First-principles data

- CuAl2(211) (I4/mcm)/Fe3Al2Si4(010) (Cmcm) interface: r²SCAN+rVV10 separation work 2.82 J m⁻², shortest interfacial contact distance 2.39 Å, work function difference (CuAl2 minus Fe3Al2Si4) 0.172 eV
- Zr5VC3 [C2/m, #12]: DFT-r2SCAN largest atomic magnetic moment 0.98 μB, magnetisation μ0M 0.00 T, magnitude of the spin polarization at the Fermi level 0.00 %, energy change from FM to the most stable non-FM ordering -39 meV per magnetic atom